We ran DFT-HSE06 on Zn migration by the interstitial mechanism in MgO (rock-salt, charge +2) (remark: this method missed its lab check) and found that its migration energy for three-dimensional diffusion is 0.86 eV.
We ran DFT-HSE06 on Li interstitial migration in InP (singly positive) and found that its migration energy for three-dimensional diffusion is 0.62 eV.
We ran RPA+ on HSE06's orbitals on N interstitial migration in tetragonal ZrO2 (triply positive) (remark: The lowest form's or the saddle's largest moves, in the smaller cell and then in HSE06, add up to over 0.8 Å, so HSE06's value is less sure; In earlier runs, with structures that HSE06 relaxed itself, its barrier was 1.01 eV, so r2SCAN's may not suit this or the later methods; this method missed its lab check) and found that its migration energy for three-dimensional diffusion is 0.96 eV.
When Zn migration by the interstitial mechanism in GaSb (zinc-blende, charge 0) is calculated with DFT-HSE06 (remark: At the lowest form or the saddle a carrier is only weakly bound, and spreads over much of the supercell), the migration energy for three-dimensional diffusion is 1.57 eV.
We ran DFT-HSE06 on N interstitial migration in ordered crystalline ZnGaInO4 (singly negative) (remark: this method missed its lab check) and found that its migration barrier along [0 1 0] is 1.32 eV.
When He interstitial migration in GaAs (net charge 0) is calculated with CCSD(T) embedded in RPA+ (remark: The region's orbitals weren't clearly set apart from the rest in both structures, so the two regions may not be alike), the migration energy for three-dimensional diffusion is 0.69 eV.
We ran RPA+ on r2SCAN's orbitals on Mo interstitial migration in 4H-SiC (singly positive, unpaired electrons: 1) (remark: this method missed its lab check) and found that its barrier height for (0 0 1) in-plane migration is 3.81 eV.
When Li interstitial migration in CdTe (singly positive) is calculated with DFT-HSE06, the migration barrier in all three dimensions is 0.30 eV.
We ran RPA+ on r2SCAN's orbitals on H interstitial migration in Si (singly positive) and found that its migration energy for three-dimensional diffusion is 0.51 eV.
We ran DFT-HSE06 on N interstitial migration in tetragonal TiSrO3 (singly negative) and found that its migration barrier in all three dimensions is 1.33 eV.
We ran HSE06 on a learned potential's paths on Ca interstitial migration in orthorhombic CaScO4B (space group Pnma, #62) (ion charge: 2, path: the easiest) and found that its migration energy ΔE_m is 0.43 eV.
We ran DFT-r2SCAN on Ga migration by the interstitial mechanism in In2O3 (bixbyite, charge +3) (remark: this method missed its lab check) and found that its migration energy for three-dimensional diffusion is 1.01 eV.